At the ωB97M-V without VV10//ωB97X-D3(BJ) level, gaseous GeCl3(hfac) (name: trichloro(hexafluoroacetylacetonato)germane) shows a dipole moment μ of 0.62 D.
According to ωB97M-V without VV10//ωB97X-D3(BJ), gaseous TaF4(NiPr2) (name: (diisopropylamido)tetrafluorotantalum) has a dipole moment μ of 4.87 D.
According to ωB97X-D3(BJ), gaseous MoH3Cl2 has a μ of 0.46 D.
At the ωB97X-D3(BJ) level, gaseous GeClF3 shows a μ of 1.20 D.